Calculated properties

Calculations on rock-salt BaTe (Fm-3m) with r2SCAN+rVV10 yield a shear elastic modulus of 19 GPa and an elastic modulus (E) of 47 GPa. With r2SCAN+U+rVV10, we obtain for Cu2MoO5 (C2/m) a D_calc of 4.82 g/cm³ and a signed distance to the hull of all other phases (positive above) of 53 meV atom⁻¹. Calculations on magnesium orthovanadate (Mg3V2O8) (Cmce) with derived from the RPA on the volume (on r2SCAN's orbitals) yield a density calculated in the random-phase approximation of 3.494 g/cm³. Experiment gives it a density of 3.473 g/cm³ (orthorhombic, calculated from unit cell, X-ray). With r²SCAN, we obtain for D023 hafnium trialuminide (I4/mmm) a magnetic moment of 0.00 Bohr magnetons per atom. With HSEsol, we obtain for MnCu4Se4 (I-42m) a theoretical band gap of 0.00 eV. With r²SCAN, we obtain for YC2O6 (I-42d) an E_f of -1.99 eV per atom. With r2SCAN+U, we obtain for V3O10As (P-4) a shear elastic modulus of 34 GPa and an elastic modulus (E) of 79 GPa. Calculations on PdCdTeO6 (P-31c) with r2SCAN+rVV10 yield a shear elastic modulus of 57 GPa and an elastic modulus (E) of 151 GPa. With r²SCAN, we obtain for orthorhombic calcium dichloride (Pnnm) a theoretical band gap of 6.02 eV. In the lab, it shows a band gap of 10.5 eV (single crystal, XPS and quantum yield). Calculations on the (110) surface of Zn9Ni2Ba (I41/amd) (non-spin-polarized) with r²SCAN yield a work function φ of 3.20 eV. Calculations on Cu6SrAs4 (I4/mmm) with optB86b-vdW yield an average volume per atom of 16.8 Å^3/atom. With r²SCAN, we obtain for the (01-15) surface of NiRh4Si2 (R-3m) a work function φ of 4.80 eV. Calculations on the (01-12) surface of dolomite-type SrSnB2O6 with r²SCAN yield a surface energy of 0.88 J m⁻². Calculations on rock-salt SnSe (Fm-3m) with r²SCAN yield a D_calc of 6.03 g/cm³, a cohesive energy per atom of 3.30 eV per atom and a DOS at EF of 0.013 per eV per atom. In the lab, SnSe (Pnma) shows a cohesive energy of 619 kJ/mol (heats of formation). In the lab, SnSe (orthorhombic, Pnma) shows a density of 6.179 g/cm³ (300 K). With r²SCAN, we obtain for Ni7Mg3As4 (C2/m) a magnetic moment of 0.00 Bohr magnetons per atom. With r²SCAN, we obtain for the (100) surface of LaPd2Sb2 (P4/nmm) a surface energy of 0.79 J m⁻². Calculations on V4SrO9 (P4/n) with HSE06 yield an E_f of -2.77 eV per atom. Calculations on Ni7Fe (Fm-3m) with r2SCAN+DMFT at 600 K with a fixed double counting yield a spectral weight on magnetic ions normalised to the total at the poorer edge of the DMFT energy gap, assigned 0 if there is no gap or a broad band sets it of 0.00 %. Calculations on gamma′-trinickel aluminide (Pm-3m) with revTPSS yield an average volume per atom of 10.8 Å^3/atom. Calculations on In2Te2S (R3m) with r2SCAN+rVV10 yield a shear elastic modulus of 11 GPa and an elastic modulus (E) of 29 GPa. Calculations on the (001) surface of Cs2KMg2F7 (I4/mmm) with r²SCAN yield a surface energy of 0.09 J m⁻². Calculations on In2ZnCu2S5 (Cm) with r²SCAN yield a magnetic moment of 0.00 Bohr magnetons per atom. Calculations on AlCo2Y2 (Immm) (non-spin-polarized) with r²SCAN yield an average volume per atom of 18.3 Å^3/atom. With r2SCAN+rVV10, we obtain for InHgAsSe (P-4m2) an average volume per atom of 28.7 Å^3/atom. Calculations on Fe15Re (Pm-3m) with r²SCAN yield a shear elastic modulus of 68 GPa and an elastic modulus (E) of 181 GPa. Calculations on RuYO3 (Pnma) with r²SCAN yield a bulk modulus K of 204 GPa. With r²SCAN, we obtain for the (10-10) surface of ZnNi2Si2 (P-3m1) (non-spin-polarized) a work function φ of 4.57 eV. With r2SCAN+rVV10, we obtain for calcium ferrite-type CaAl2O4 a D_calc of 4.01 g/cm³, a signed distance to the hull of all other phases (positive above) of 21 meV atom⁻¹ and a cohesive energy per atom of 6.38 eV per atom. Experiment gives CaAl2O4 (P21/c) a density of 2.98 g/cm³. With r²SCAN, we obtain for monoclinic Cu2SiS3 a D_calc of 3.99 g/cm³, a signed distance to the hull of all other phases (positive above) of 6 meV atom⁻¹ and a cohesive energy per atom of 4.10 eV per atom. In experiments on it, the density is 3.63 g/cm³ (low-temperature). Calculations on the (100) surface of monoclinic nickel diphosphide (C2/c) (non-spin-polarized) with r²SCAN yield a surface energy of 0.94 J m⁻². With r²SCAN, we obtain for BaLa4Ag5 (P4/mmm) an average volume per atom of 28.9 Å^3/atom. With r2SCAN+rVV10, we obtain for BaGeSe3 (Cmce) a bulk modulus K of 36 GPa.